Task: estimate the r²SCAN+rVV10 result for the neutral point defect $\mathrm{V_{Ag}}$ in AgHgCd$_{2}$InTeS$_{4}$ (C222$_{1}$, #20).
Answer: ΔM$_{tot}$ per vacancy 0.00 μB

Task: estimate the r2SCAN result for the neutral point defect $\mathrm{Vac_{Al}}$ in V$_{2}$W$_{2}$AlC$_{3}$ (P6$_{3}$/mmc, #194).
Answer: ΔM$_{tot}$ per vacancy 0.00 μB

Q: What does r2SCAN give for the neutral point defect $\mathrm{V_{O}}$ in magnesium orthogermanate (Mg$_{2}$GeO$_{4}$) (Fd-3m, #227)?
A: The ΔM$_{tot}$ per vacancy is 0.00 μB.

Q: What does r2SCAN give for a neutral Pb vacancy in Pb4PtIr3O14 (R-3m)?
A: The ΔM$_{tot}$ per vacancy is 1.05 μB.

Q: What does r2SCAN give for the neutral point defect $\mathrm{V_{N}}$ in CuHf$_{2}$N$_{3}$ (R-3m, #166)?
A: The ΔM$_{tot}$ per vacancy is 0.00 μB.

Q: What does HSE06 give for a neutral O vacancy in InAsO4 (P3121)?
A: The ΔM$_{tot}$ per vacancy is 0.00 μB.

Task: estimate the PBEsol result for the neutral point defect $\mathrm{V_{O}}$ in Cu$_{2}$WMoO$_{8}$ (P-1, #2).
Answer: ΔM$_{tot}$ per vacancy 0.51 μB

Q: What does r2SCAN give for the neutral point defect $\mathrm{V_{Fe}}$ in MnFe$_{5}$Si$_{4}$ (C2/m, #12)?
A: The ΔM$_{tot}$ per vacancy is 0.49 μB.

Task: estimate the r2SCAN result for the neutral point defect $\mathrm{V_{Cd}}$ in ordered Hg$_{0.25}$Cd$_{0.75}$O (Cmmm, #65).
Answer: ΔM$_{tot}$ per vacancy 0.00 μB

Q: What does r²SCAN+rVV10 give for the neutral point defect $\mathrm{V_{In}}$ in ordered In$_{0.5}$Ga$_{0.5}$As (Pca2$_{1}$, #29)?
A: The ΔM$_{tot}$ per vacancy is 0.00 μB.

Task: estimate the r²SCAN+rVV10 result for the neutral point defect $\mathrm{V_{Cu}}$ in Cu$_{2}$HgSiTe$_{3}$Se (Cm, #8).
Answer: ΔM$_{tot}$ per vacancy 0.00 μB

Task: estimate the r²SCAN+rVV10 result for the neutral point defect $\mathrm{V_{O}}$ in Li$_{3}$BiO$_{4}$ (P4$_{2}$/mnm, #136).
Answer: ΔM$_{tot}$ per vacancy 0.00 μB

Q: What does r2SCAN give for a neutral Ga vacancy in GaO (Pbca)?
A: The ΔM$_{tot}$ per vacancy is 0.00 μB.

Q: What does r2SCAN give for the neutral point defect $\mathrm{V_{N}}$ in CmHf$_{6}$N$_{9}$ (R-3, #148)?
A: The ΔM$_{tot}$ per vacancy is 0.06 μB.

Task: estimate the r²SCAN+rVV10 result for the neutral point defect $\mathrm{V_{Bi}}$ in Bi$_{2}$SCl$_{4}$ (P2$_{1}$/m, #11).
Answer: ΔM$_{tot}$ per vacancy 1 μB

Task: estimate the r2SCAN result for the neutral point defect $\mathrm{V_{Si}}$ in Si$_{7}$B$_{5}$C$_{7}$ (Cm, #8).
Answer: ΔM$_{tot}$ per vacancy 0.00 μB

Task: estimate the r²SCAN+rVV10 result for the neutral point defect $\mathrm{V_{Cd}}$ in Cs$_{2}$Cd$_{3}$S$_{4}$ (Pnma, #62).
Answer: ΔM$_{tot}$ per vacancy 0.00 μB

Task: estimate the r2SCAN result for the neutral point defect $\mathrm{V_{O}}$ in Sr$_{2}$YCu$_{3}$O$_{7}$ (Pmmm, #47).
Answer: ΔM$_{tot}$ per vacancy 0.00 μB

Task: estimate the r2SCAN result for a neutral N vacancy in Li23Zr12N23 (R3).
Answer: ΔM$_{tot}$ per vacancy 0.00 μB

Task: estimate the r2SCAN result for a neutral Fe vacancy in FePd (P4/nmm).
Answer: ΔM$_{tot}$ per vacancy -2.98 μB

Q: What does r2SCAN give for the neutral point defect $\mathrm{V_{O}}$ in Ca$_{2}$HfZrO$_{6}$ (R3, #146)?
A: The ΔM$_{tot}$ per vacancy is 0.00 μB.

Q: What does r²SCAN+rVV10 give for the neutral point defect $\mathrm{V_{Se}}$ in spinel magnesium scandium selenide (Fd-3m, #227)?
A: The ΔM$_{tot}$ per vacancy is 0.00 μB.

Task: estimate the r²SCANh result for the neutral point defect $\mathrm{V_{O}}$ in nickel(II) tellurite (NiTeO$_{3}$) (P6$_{3}$, #173).
Answer: ΔM$_{tot}$ per vacancy 0.00 μB

Q: What does r²SCAN+rVV10 give for the neutral point defect $\mathrm{V_{Se}}$ in LiSr$_{4}$AsTe$_{2}$Se (P6$_{3}$/mmc, #194)?
A: The ΔM$_{tot}$ per vacancy is 0.00 μB.